Simulation summary

ordered Sr1.5Ca1.5Ga2P4 (space group C2) by SCAN+rVV10 (remark: doubtful: it includes the strain energy of another functional's geometry) -> formation energy -1.00 eV/atom
RbMgAuTe2 (space group Cmme) by GGA-PBEsol -> formation energy -0.69 eV/atom